First-principles data

According to PBEsol, MgHgZn₃Se₅ [Imm2] has an electron band mass of 0.08 m0.
At the HISS level, SnF4 [C2/c] (at 2 GPa) shows an electron band mass of 0.54 m0.
According to r2SCAN+D3(BJ), C2H6Cl5SeTa [Cmc21] (+1.12% shear strain between [001] and [100]) (remark: doubtful: the cell may not be fully relaxed) has an electron band mass of 4.93 m0.
At the SG4 level, Au₂In₂S₃Te [C2] shows an electron band mass of 0.38 m0.
At the HSE06+D3 level, C₆HBr₂N₃O₆ [C2] (remark: doubtful) shows an electron band mass of 4.01 m0.
At the PBEsol level, YAP (YAlO₃) ((001) biaxial strain, ε = -0.5%) shows an electron band mass of 1.51 m0.
At the SCAN level, Ba2SrZr2TiO9 [P-3m1] (on the lattice of Ba2SrZr2PbO9) shows an electron band mass of 0.74 m0.
According to r2SCAN, Al₅B₂P₂As₅ [R3m] ((0001) biaxial strain, ε = +2%) has an electron band mass of 0.27 m0.
According to r2SCAN, CdTiN₂ [Pna2₁] (remark: doubtful: two programs disagree under PBEsol) has an electron band mass of 1.71 m0.
According to HSEsol, SrCuSeF [P4/nmm] (same cell size and shape as SrCuSF) has an electron band mass of 0.30 m0.
According to PBEsol, ordered AlAs₀.₂₅Sb₀.₇₅ [R3m] has an electron band mass of 0.10 m0.
At the GLLB-SC level, C₇H₁₀O₅ [P2₁] (at a pressure of 3 GPa) shows an electron band mass of 4.82 m0.
At the HISS level, C₁₀H₄Br₂N₄S₄ [P2₁/c] (at a pressure of 3 GPa) shows an electron band mass of 1.33 m0.
According to HSE06, SrPb₅Te₆ [C2/m] ((001) biaxial strain, ε = +1.5%) has an electron band mass of 0.19 m0.
At the LDA level, C4H6 [C2/m] (-2.25% biaxial strain in the (001) plane, other dimensions held) shows an electron band mass of 0.85 m0.
According to HSE06, Al5GaP5As [P1] has an electron band mass of 0.31 m0.
According to rev-vdW-DF2, NbOBrI₂ [C2/m] ((010) biaxial strain, ε = -1%) has an electron band mass of 2.36 m0.
According to rVV10, C₃₄H₄₄ [P1̄] (at a pressure of 3 GPa) (remark: doubtful) has an electron band mass of 2.20 m0.
At the HISS+SOC level, C₆H₈As₂ [P2₁/c] (at a pressure of 2 GPa) shows an electron band mass of 0.46 m0.
At the r2SCAN level, BaTi₄O₉ [Pmmn] shows an electron band mass of 2.19 m0.
At the r2SCAN-L level, VS2H [R3m] (+1% uniaxial strain along [1-100]) (remark: doubtful) shows an electron band mass of 1.06 m0.
According to PBEsol, NaLiZnO₂ [P3m1] (-3.6% uniaxial deformation along [0001]) has an electron band mass of 0.27 m0.
At the HSE06 level, MgGa₂Se₂S₂ [C2] shows an electron band mass of 0.20 m0.
At the r2SCAN level, LaBi₂O₄Cl [P4/mmm] ((001) biaxial strain, ε = +1%) shows an electron band mass of 0.30 m0.
At the PBEsol level, V₄Co₅Sb₅ [I4̄] shows an electron band mass of 1.08 m0.
According to revTPSS, Cs2Se5 [C2/m] has an electron band mass of 0.45 m0.
At the TM level, Pb₃In₂O₆ [I4/mmm] (remark: doubtful) shows an electron band mass of 0.47 m0.
At the GLLB-SC level, SrSiCl₆ [Fm3̄m] (same cell size and shape as BaSiCl₆) shows an electron band mass of 0.61 m0.
According to optPBE-vdW, C₁₈H₁₀F₃NO₆S₄ [P1̄] (remark: doubtful) has an electron band mass of 7.66 m0.
At the rVV10 level, HgInTeI [P3m1] shows an electron band mass of 0.14 m0.
According to PBEsol, ThOF₂ [Pmmn] has an electron band mass of 2.39 m0.
According to HSE06+D3(BJ), C10H12As2O4 [P-1] has an electron band mass of 1.69 m0.